Computed values

crystal, symmetry, system, method, remark, Hall carrier concentration nH at 295 K (from the magnitude of the mean RH) [×10²² cm⁻³], μH(295 K) per nm of mean free path [cm2/V·s]
ScPdSi, Pnma, "r2SCAN structure, axes b < a < c", PBEsol + Boltzmann transport with a constant mean free path, the same calculation in r2SCAN missed its lab check; so anisotropic that a polycrystal's value can lie far from the mean, 3.27, 1.07